the reaction Rh(MeCp)(chd)* + O* → Rh(chd)* + cyclo[C(CH3)(O)CHCHCHCH]* on Rh(211) (chd: 1,3-cyclohexadiene) was studied in harmonic transition-state theory on r2SCAN+rVV10//rev-vdW-DF2 (remark: the same calculation in rev-vdW-DF2 missed its lab check on barriers; an adsorbate's ring lies on the surface, and has nearly left its metal; the barrier may be too low, as DFT didn't follow the whole path; only an estimate, as no saddle converged; the slab's lower magnetic state isn't used), where its common logarithm of the rate constant of the forward reaction in s⁻¹ per site, at 200 °C and unit coverages equals -0.3, its common logarithm of the rate constant of the forward reaction in s⁻¹ per site, at 300 °C and unit coverages equals 2.0 and its common logarithm of the rate constant of the forward reaction in s⁻¹ per site, at 400 °C and unit coverages equals 3.6.
Within harmonic transition-state theory on r2SCAN+rVV10//rev-vdW-DF2, SiH2I2* → SiH2I* + I* on the Si-terminated CoSi2(111) surface with 6.3 CH2CHCH2/nm² preadsorbed (1.12 nm² cell) (remark: the same calculation in rev-vdW-DF2 missed its lab check on clean surfaces' barriers; the surface itself rearranges; the search may have missed a lower arrangement of the layer; a lower path may have been missed; no saddle, and the path may rise further) is found to have a log10 of the forward rate constant in s⁻¹ at 200 °C of -9.9, a log10 of the forward rate constant in s⁻¹ at 300 °C of -5.7, a log10 of the forward rate constant in s⁻¹ at 400 °C of -2.8 and a log10 of the reactive uptake coefficient at 300 °C, excluding site blocking by the layer of -18.8.